When YWFe6Co5 (Imm2, #44) is calculated with r²SCAN, the nearest-neighbour Co–Co distance is 2.32 Å, the nearest-neighbour Fe–Fe distance is 2.35 Å, the nearest-neighbour bond length d(W–Co) is 2.39 Å, the nearest-neighbour bond length d(Fe–Co) is 2.40 Å and the nearest-neighbour bond length d(Y–Co) is 2.89 Å.

We ran r²SCAN on Rh3PtGa (C2/c) and found that its mean net atomic charge of Rh from Bader analysis is -0.10 e, its mean net atomic charge of Pt from Bader analysis is -0.45 e and its mean net atomic charge of Ga from Bader analysis is 0.74 e.

We ran r2SCAN+rVV10 on Y6Te5S (C2/m, #12) and found that its interband imaginary permittivity ε″ at 0.5 eV is 28, its interband imaginary permittivity ε″ at 0.75 eV is 35, its interband imaginary permittivity ε″ at 1 eV is 35, its interband imaginary permittivity ε″ at 1.25 eV is 32, its interband imaginary permittivity ε″ at 1.5 eV is 17 and its interband imaginary permittivity ε″ at 2 eV is 6.9.

When CaNi2Si (P63/mmc, #194) is calculated with r²SCAN, the nearest-neighbour bond length d(Ni–Si) is 2.32 Å and the nearest-neighbour bond length d(Ca–Ni) is 2.84 Å.

When Nb4FeSi (I422) is calculated with r²SCAN, the main component V_zz of the EFG tensor at Si is 1.02 ×10²¹ V/m² and the electric field gradient asymmetry η at the silicon nucleus is 0.00.

When GdAg2 (I4/mmm, #139) is calculated with r²SCAN, the Gd 5d contribution to N(E_F) in states per eV per Gd atom is 0.61, the Gd 4f contribution to N(E_F) in states per eV per Gd atom is 0.033 and the Ag 4d contribution to N(E_F) in states per eV per Ag atom is 0.025.

We ran r2SCAN+rVV10 on InAlF4 (C2/m, #12) and found that its m_h* along b is 0.22 m₀, its c-axis hole effective mass is 1.0 m₀ and its hole effective mass perpendicular to the bc plane is 43 m₀.

We ran r²SCAN on Sc3Zr2Ag (P4/mmm) and found that its Sc 3d contribution to N(E_F) in states per eV per Sc atom is 0.95, its Zr 4d contribution to N(E_F) in states per eV per Zr atom is 1.12 and its Ag 4d contribution to N(E_F) in states per eV per Ag atom is 0.036.

We ran r2SCAN+rVV10 on C26H36B10O8 (P-1, #2) and found that its mean net atomic charge of C from Bader analysis is 0.18 e, its mean net atomic charge of H from Bader analysis is -0.13 e, its mean net atomic charge of B from Bader analysis is 0.93 e and its mean net atomic charge of O from Bader analysis is -1.18 e.

We ran r2SCAN+rVV10 shifted to the HSE06 gap on Se (Cc, #9) and found that its refractive index n_b at 589 nm is 2.64, its refractive index at 589 nm for light polarized at 12° to a is 2.81 and its n(589 nm) at 15° from c is 3.18. In experiments on Se (trigonal, P3121), the refractive index is 2.79 (single crystal, at 1060 nm, in the basal plane, 296 K).

We ran r²SCAN on HfZrTiNiPd3As4 (Pm, #6) and found that its ρ × λ (worst axis) is 253 ×10⁻¹⁶ Ω m².

When SmBCO (Ba2SmCu3O7) is calculated with r²SCAN, the interband imaginary permittivity ε″ at 3 eV is 2.7 and the interband imaginary permittivity ε″ at 5 eV is 1.9.

When ZnGa8 (I4/mmm, #139) is calculated with r²SCAN, the mean net atomic charge of Zn from Bader analysis is 0.04 e and the mean net atomic charge of Ga from Bader analysis is -0.01 e.

When BaMg2Ag3 (Cmcm, #63) is calculated with r²SCAN, the unscreened intraband plasma energy is 3.79 eV, the minimum Drude plasma frequency over polarization directions is 3.23 eV, the energy of the lowest-lying plasmon is 8.24 eV, the −ε_1/ε_2 at 633 nm is 1.1, the fraction of incident sunlight absorbed by an opaque specimen is 27 % and the visible light transmittance of a 10 nm film is 37 %.

When C22H28MnN6O10S2 (P-1, #2) is calculated with r2SCAN+rVV10, the C 2p orbital occupancy per atom is 2.4, the DOS-weighted average of E − E_VBM over occupied C 2p states is -6.44 eV, the O 2p orbital occupancy per atom is 4.9, the DOS-weighted average of E − E_VBM over occupied O 2p states is -5.25 eV, the S 3p orbital occupancy per atom is 3.9 and the DOS-weighted average of E − E_VBM over occupied S 3p states is -4.07 eV.

We ran HSE06 on RbK2PrV2O8 (P-3m1, #164) (remark: 4f levels left out) and found that its calculated band gap E_g is 4.98 eV.